Formula & Space group & Theory & Formation energy [eV/atom] \\
\hline
KBaAg2Te4 & I4mm & r2SCAN+rVV10 & -0.9 \\
potassium lanthanum titanium oxide (KLaTi$_{2}$O$_{6}$) & C2/c & r2SCAN & -3.3 \\
Li3TlRh2O6 & C2/m & r2SCAN & -1.4 \\
Si3CCl7 & C2/c & r2SCAN+rVV10 & -1.2 \\
thallium mercury indium iodide (TlHgInI$_{2}$) & P2$_{1}$/m & r2SCAN+rVV10 & -0.5 \\
FeNiGa$_{2}$ intermetallic & P4/mmm & r2SCAN & -0.2 \\
Zr$_{2}$FeAg intermetallic & P4/mmm & r2SCAN & 0.0 \\
Rb2CeNp2S6 & C2/m & r2SCAN+rVV10 & -2.0 \\